Computed values

formula & system & functional & remark & result \\
\hline
H$_2$ on clean Rh(111) & coverage 1.01 per nm², intact & r2SCAN+rVV10 & partly dissociated, with a bond stretched by over 18%; at best metastable, as a reacted form is lower in r2SCAN+rVV10 & net Bader charge on the adsorbate 0.01 e; work function change on adsorption -0.18 eV \\
lone In atom on free-standing graphene with a V3 trivacancy & - & RPBE on r2SCAN+rVV10 geometries & the same calculation in r2SCAN+rVV10 missed its lab check & binding energy (at its deepest site, against the free atom, positive if bound) 1.24 eV; energy relative to the free atom (at the transition state for passing through) -1.47 eV; energy relative to an adatom on the pristine sheet (at its deepest site) -0.88 eV; energy relative to an adatom on the pristine sheet (at the transition state for passing through) -1.10 eV \\